First-principles data

[HSE06 hybrid DFT] Na3MoO3F3 (R3), neutral He interstitial, 30-atom cell: theoretical widest band gap in the vicinity of the Fermi level = 5.652 eV, theoretical E_LUMO − E_HOMO = 5.652 eV
[r2SCAN+SOC] ordered In0.75Ga0.25Bi (P-43m), gallium-site zinc (ZnGa), 1-in-4 replacement: DOS within ~0.4 eV of E_F = 0.383 states/eV per atom
[DFT (PBEsol)] Fe2Ge (iron germanide) (I4/mmm), (101) slab, 11.3 Å slab: surface energy γ = 1.81 J m⁻²
[DFT-LDA] InSbSSe2, nanosheet (remark: doubtful): electron affinity χ = 4.86 eV
[OFR2] Pd2PtIrCo4Si4 (I-42m): DOS within ~0.4 eV of E_F = 0.770 states/eV per atom
[DFT (PBEsol)] MgZn5Se6 (magnesium zinc selenide) (P-62m) (remark: doubtful: the gap is so narrow that the bands may be crossed or inverted): theoretical band-gap energy = 0.06 eV
[rVV10] HfZrVS6 (hafnium zirconium vanadium sulfide) (R3), nanosheet, 1-layer slab: cleavage energy = 0.41 J m⁻²
[HSE06 hybrid DFT] W3RhB3 (tungsten rhodium boride) (Cmcm), neutral boron self-interstitial (B_i), supercell size: 42 atoms: DOS within ~0.4 eV of E_F = 0.292 states/eV per atom
[PBEsol+DMFT] Nb6CN2 (P312), F substituting for N (site 2 of 2), 1 in 6: largest screened d-shell local moment in the paramagnetic phase = 0.074 μ_B, largest unscreened (instantaneous) d-shell local moment = 1.685 μ_B
[DFT (PBEsol)] Ta3W2Mo (P3m1), (11-20) surface, 4.6 Å film: theoretical band-gap energy = 0.00 eV
[SOGGA] ordered W0.2Mo0.8N (P-6m2), neutral nitrogen vacancy (VN) (site 2 of 3), 40-atom simulation cell, with respect to the elemental phases (remark: doubtful: it includes the strain energy of another functional's geometry): E_form = 0.78 eV
[rVV10] P2S5 (C2/c), sulfur-site arsenic (AsS) (site 2 of 3), 1-in-40 replacement: total spin magnetic moment of the cell = 1 μ_B, largest local spin magnetic moment μ_spin = 0.134 μ_B
[r2SCAN+rVV10] β-Al9Mn3Si, manganese-site vanadium, 1-in-6 replacement: energy of substitution = 0.26 eV
[r2SCAN+rVV10] BaCaMnTe3 (barium calcium manganese telluride) (Cmcm), neutral manganese on the tellurium site (MnTe) (6-fold site), supercell size: 36 atoms (remark: not the ground state): total spin magnetic moment of the cell = 33 μ_B, largest local spin magnetic moment μ_spin = 4.443 μ_B
[HSE06 hybrid DFT] YK3B2O6 (Pnnm), boron-site aluminum (AlB), 12.5% Al doping: theoretical widest band gap in the vicinity of the Fermi level = 4.471 eV, theoretical E_LUMO − E_HOMO = 4.471 eV
[BLYP] intermetallic BaPdSn (P2_13), neutral palladium vacancy (VPd), 24-atom simulation cell, with respect to the elemental phases (remark: doubtful: it includes the strain energy of another functional's geometry): E_form = 0.81 eV